r2SCAN+rVV10 predicts that a (110)-oriented surface of iridium telluride IrTe$_{3}$ [Im$\bar{3}$] (differently terminated) has a specific surface energy of 0.20 J/m2. r2SCAN+rVV10 gives a (11$\bar{2}$1)-oriented surface of calcium thorium fluoride Ca$_{3}$Th$_{3}$F$_{16}$ [P321] (remark: may be polar) a specific surface energy of 0.74 J/m2. r²SCAN predicts that a (01$\bar{1}$2)-oriented surface of Nb-Re compound Nb$_{2}$Re [P$\bar{3}$m1] has a specific surface energy of 2.84 J/m2. GGA-PBEsol predicts that a (0001)-oriented surface of Pt-Cu compound PtCu [P$\bar{6}$m2] has a specific surface energy of 1.72 J/m2. r²SCAN gives a (211)-oriented surface of Ti-Ni-Cu compound TiNiCu$_{2}$ [Pmmn] (spin polarization neglected) a specific surface energy of 2.10 J/m2. r²SCAN gives a (100)-oriented surface of Hf-Ga-Al compound Hf$_{2}$GaAl [P4/mmm] a specific surface energy of 1.58 J/m2. r²SCAN predicts that a (201)-oriented surface of MgZnAlO$_{5}$B [Pbam] has a specific surface energy of 1.09 J/m2. r²SCAN predicts that a (0001)-oriented surface of indium tin telluride In$_{2}$Sn$_{4}$Te [P$\bar{3}$m1] has a specific surface energy of 0.06 J/m2.